Computed values

| crystal | symmetry | theory | 2p orbital population per N atom (occupied states) | occupied N 2p band center relative to the valence band maximum [eV] |
|---|---|---|---|---|
| triclinic C₁₃H₈N₂O₅ | P-1 | r2SCAN+rVV10 | 1.9 | -7.50 |